Simulation summary

crystal, method, remark, activation barrier from the adsorbed reactant [eV]
*SiHCl₃ → *SiHCl₂ + *Cl over Ru(0001), RPBE//rev-vdW-DF2, "it probably has a faster way to split; the saddle is mainly another motion than the bond's breaking; further bonds break past the saddle; the reactant is unbound in this method, so this means little", 0.26